r2SCAN gives Li4Zn(NH2)6 (C222_1, No. 20) a formation energy per atom of -0.51 eV atom⁻¹.

r2SCAN gives AgZnAsS3 (Cc, No. 9) an optical dielectric constant of 7.36, an ionic contribution to the dielectric constant of 4.44, an optical refractive index of 2.71, a birefringence magnitude of 0.246, a normal-incidence reflectivity from ε∞ of 0.213 and an αel of 20.4 Å³ per formula unit.

r2SCAN gives ZnS (P3m1, No. 156) (T = 600 K) a κL along a of 14 W/(m·K), a b-axis lattice thermal conductivity of 14 W/(m·K) and a κL,c of 13 W/(m·K).

r2SCAN+rVV10 gives SrMg5Sb4 (P-3m1, No. 164) (T = 300 K) a phonon thermal conductivity in the a direction inside one 100 nm grain of 1.2 W/(m·K), a κL ∥ b (within one 100 nm grain) of 1.2 W/(m·K) and a c-axis lattice thermal conductivity of a single 100 nm grain of 1.1 W/(m·K).

r2SCAN+U predicts that ZnVO3 (Pnma) (at 300 K) has a phonon thermal conductivity in the a direction inside one 100 nm grain of 4.5 W/(m·K), a κL ∥ b (within one 100 nm grain) of 4.0 W/(m·K) and a c-axis lattice thermal conductivity of a single 100 nm grain of 3.7 W/(m·K).

r2SCAN with spin–orbit coupling predicts that Bi4Te3S3 (R3m, No. 160) (remark: The undoped crystal's own electrons and holes change the coefficient by 10 μV/K or more up to 10¹⁹ per cm³ at 300 K, up to 10²⁰ at 600 K and up to 10²⁰ at 900 K, and the second set's often at heavier doping and lower temperature too. Those values, of which some even have their sign reversed, hang on the gap, and on giving electrons and holes the same relaxation time. r2SCAN usually makes a gap too narrow. HSE06 gives these bands a gap of 0.03 eV) has an a-axis electrical conductivity per relaxation time σ/τ of the undoped material at 300 K of 0.97 ×10¹⁸ per Ω m s, an a-axis electrical conductivity per relaxation time σ/τ of the undoped material at 600 K of 2.7 ×10¹⁸ per Ω m s and an a-axis electrical conductivity per relaxation time σ/τ of the undoped material at 900 K of 4.5 ×10¹⁸ per Ω m s.

r2SCAN predicts that ZnSiAsP (I2_12_12_1, No. 24) (remark: without LO-TO splitting) has a highest phonon wavenumber at q = 0 (without LO–TO splitting) of 464 1/cm.

r2SCAN predicts that chalcopyrite-type ZnSiP2 has a Fröhlich binding energy for holes of 9 meV and a Fröhlich polaron binding energy Ep (electron) of 9 meV.

HSE06 with spin–orbit coupling predicts that electron carriers in AgCuZnSnTe4 (I-4, No. 82) has a Seebeck coefficient α for a doping density of 1e+18/cm³ at 600 K of -204 μV/K, a Seebeck coefficient α for a doping density of 1e+19/cm³ at 600 K of -255 μV/K and a Seebeck coefficient α for a doping density of 1e+20/cm³ at 600 K of -112 μV/K.

r2SCAN gives Lu2GeO5 (P2_1/c, No. 14) a dominant Raman mode frequency of 846 1/cm, a percentage of the total Raman spectral area in the strongest line of 23, a scattering efficiency of the strongest Raman line of 86 ×10⁻⁹ per cm per sr, a total Raman scattering efficiency of 370 ×10⁻⁹ per cm per sr and a directionally averaged high-frequency permittivity of 3.68.

r2SCAN with spin–orbit coupling gives electron carriers in Cs3(NH3)4F3 (I-43d, No. 220) a Seebeck coefficient α for a doping density of 1e+18/cm³ at 300 K of -389 μV/K, a Seebeck coefficient α for a doping density of 1e+19/cm³ at 300 K of -199 μV/K and a Seebeck coefficient α for a doping density of 1e+20/cm³ at 300 K of -61 μV/K.

r2SCAN with spin–orbit coupling gives holes in SrMgBiF (P4/nmm, No. 129) (remark: The undoped crystal's own electrons and holes change the coefficient by 10 μV/K or more up to 10¹⁸ per cm³ at 900 K, and the second set's often at heavier doping and lower temperature too. Those values hang on the gap, and on giving electrons and holes the same relaxation time. r2SCAN usually makes a gap too narrow. HSE06 gives these bands a gap of 0.78 eV) a Seebeck coefficient α for a doping density of 1e+18/cm³ at 600 K of 531 μV/K, a Seebeck coefficient α for a doping density of 1e+19/cm³ at 600 K of 335 μV/K, a Seebeck coefficient α for a doping density of 1e+20/cm³ at 600 K of 156 μV/K and a Seebeck coefficient α for a doping density of 1e+21/cm³ at 600 K of 84 μV/K.